HSE06 predicts that a nearest-neighbor V$_{\mathrm{As}}$–O$_{\mathrm{As}}$ pair in gallium(III) arsenide (total magnetic moment 0 μB for q = +2 and 1 μB for q = +1, metastable configuration at q = +2) (remark: one charge is never the lowest (negative U)) has a mass-weighted displacement ΔQ between the charge states (+2/+1) of 7.69 amu^½ Å and a largest displacement of an atom between the charge states (+2/+1) of 0.64 Å. DD-r²SCAN predicts that a nearest-neighbor Fe$_{\mathrm{Ga}}$–B$_{\mathrm{Ga}}$ pair in gallium(III) nitride (μ$_{tot}$(q = +1) = 4 μB, μ$_{tot}$(q = 0) = 5 μB) (remark: may be a broken-symmetry spin state) has a mass-weighted displacement ΔQ between the charge states (+1/0) of 3.98 amu^½ Å and a largest displacement of an atom between the charge states (+1/0) of 0.56 Å.